Simulation summary

compound  method  remark  reaction energy for separately adsorbed reactants and products [eV]
reaction Al(N(CH3)2)(CH3)* → Al(CH3)* + N(CH3)2* on Mo(110)  rev-vdW-DF2  this method puts whole depositions too far uphill  -0.22